DFT results

According to DFT (PBE), Co3Ni2Si10 [C2/m] has a ΔE_f of -0.43 eV/atom. According to LAK, Sr₂HfTiO₆ (strontium hafnium titanium oxide) [I4/m] (remark: doubtful) has a CBM effective mass of 0.86 m₀. In the lab, HfSiSe (P4/nmm) shows a = 3.63, c = 8.32 Å (tetragonal) and a density of 8.65 g/cm³ (tetragonal, X-ray density). According to PBE+D3(BJ), HfSiSe [P4/nmm] has a lattice constant a of 3.575 Å, a unit cell dimension c of 8.264 Å, a ρ_calc of 8.976 g/cm3 and an average nearest-neighbour interatomic distance of 2.661 Å. At the PBE+U level, NaV3Fe2O8 [R3m] shows a ΔE_f of -2.15 eV/atom. Experiment gives HfO2 (phase not stated) a smallest direct gap of 5.9 eV. According to LDA (VWN), fluorite HfO₂ has a calculated E_g (direct) of 3.678 eV. According to rev-vdW-DF2, Si2GeO6 [C2] (+1.6% biaxial strain in the (001) plane) (remark: doubtful) has a direction-averaged hole mass m_h (harmonic mean) of 3.234 m₀. At the DFT (PBEsol) level, HfTi₂V₃N₆ (hafnium titanium vanadium nitride) [C2/m] shows a volume per atom of 9.3 Å³ per atom. According to r2SCAN meta-GGA, HfTiW₂N₄O₄ [Cm] (remark: doubtful: it includes the strain energy of another functional's geometry) has a ΔE_f of -1.80 eV/atom. According to SevenNet-0+D3(BJ) (machine-learned potential), rhombohedral double perovskite Ba₂BiTaO₆ (+1.6% (0001) biaxial strain) has a volume per atom of 16.2 Å³ per atom. According to DFT (PBEsol), B20 CoSi [P2₁3] (+1.2% (001) biaxial strain) has a softest optical mode frequency at q = 0 (negative if unstable) of 191.9 cm⁻¹. According to DFT (PBE), GaAlN₂ (gallium aluminum nitride) [R3̄m] has a volume per atom of 9.1 Å³ per atom. According to DFT (PBE), LaLuO₃ (lanthanum lutetium oxide) [P3m1] (+6.75% shear deformation between [0001] and [11̄00]) (remark: without LO-TO splitting) has a maximum zone-center phonon frequency (no LO-TO splitting) of 519 cm⁻¹. According to rev-vdW-DF2, Ge₃Ga₂Te₆ [R3m] (+3% (0001) biaxial strain) has a lattice constant a of 4.235 Å, a unit cell dimension c of 59.37 Å, a ρ_calc of 6.066 g/cm3, an average nearest-neighbour interatomic distance of 2.856 Å, a smallest first-neighbour distance of tellurium of 2.834 Å and a longest center-to-vertex distance in the Te coordination polyhedron of 3.022 Å. According to DFT (PBE), TiHf₃C₃N [R3m] (+1% (0001) biaxial strain) has a volume per atom of 12.0 Å³ per atom. According to DFT (PBE), TeCr3O8 [Pm] has a ρ_calc of 4.889 g/cm3, an average nearest-neighbour interatomic distance of 1.917 Å, a lattice constant a of 4.767 Å, a b of 3.047 Å, a unit cell dimension c of 9.630 Å and an angle between the a and c axes of the conventional cell of 91.99 deg. At the PBE+D3(BJ) level, VBr2 [P-3m1] (on the lattice of VI2) shows an elastic stiffness constant C11 of 45.04 GPa, an elastic stiffness constant C12 of 3.14 GPa, an elastic stiffness constant C13 of -2.96 GPa, an elastic stiffness constant C33 of -0.94 GPa, an elastic stiffness constant C44 of 2.79 GPa and a largest local spin magnetic moment μ_spin of 2.668 μB.